First-principles data

Q: What does r2SCAN+rVV10 give for a single W adatom on Al(111) with Ti in a quarter of its top layer (remark: the added element's arrangement is assumed)?
A: The d$_{min}$(adatom–Ti) at the lowest-energy adsorption site is 2.27 Å, the height above the topmost atom of the clean surface at the most stable adsorption site is 1.61 Å and the Hirshfeld spin moment (absolute value) of the adsorbed atom at its global-minimum adsorption site is 0.00 μ_B.

Task: estimate the PBEsol result for Ti/Ti(0001), single adatom at a B-type step (remark: functionals disagree on its spin).
Answer: first-neighbor distance to Ti at the foot of the step 2.39 Å and absolute Hirshfeld spin moment at the foot of the step 0.02 μ_B